Calculated properties

Calculations on tellurium-site antimony ($\mathrm{Sb_{Te}}$) (next to 3 Cd and 1 Hg) in MgCd$_{2}$Hg$_{4}$Te$_{7}$ [Cm] (on 1 of 21 sublattice sites) with r²SCAN+D3(BJ)-ATM+SOC (remark: doubtful: it includes the strain energy of another functional's geometry) yield a substitution energy of 1.3 eV.